Formula  Space group  System  Method  Remark  Result  observed
Ga3AlAs4  R3m  Si substituting for Al (site 2 of 2), 1 in 6  HSE06  doubtful: it includes the strain energy of another functional's geometry  substitution energy 2.3 eV  -
In<sub>2</sub>Ga<sub>3</sub>P<sub>5</sub>  C2  -  HSE06  -  calculated widest gap near the Fermi level 2.154 eV; calculated gap between filled and empty levels 2.154 eV  Ga0.6In0.4P (alloy, F-43m): band gap = 1.85 eV (approximate; 30-35 nm film made by In ion implantation of GaP(111) and annealing)